TM run on ScPd2Ga (P4/mmm) finished: energy of formation = -0.76 eV per atom
HSE06 run on NiMoP2 (P63/mmc) finished: energy of formation = -0.66 eV per atom
SCAN run on Li5PS (P4/mmm) (remark: doubtful: the cell isn't fully relaxed) finished: energy of formation = -1.09 eV per atom
RPA@r2SCAN run on MnNiO2 (Cmmm) (remark: doubtful: it includes the strain energy of another functional's geometry) finished: energy of formation = -1.46 eV per atom
r²SCAN run on NaAlTe2 (I-42d) finished: energy of formation = -0.84 eV per atom
PBEsol run on ZrPd5 (Cmmm) finished: energy of formation = -0.61 eV per atom
LDA run on La2AlCd (P4/mmm) finished: energy of formation = -0.33 eV per atom
LDA run on Sr2Ir2GaGe (P4mm) (remark: doubtful: it includes the strain energy of another functional's geometry) finished: energy of formation = -0.56 eV per atom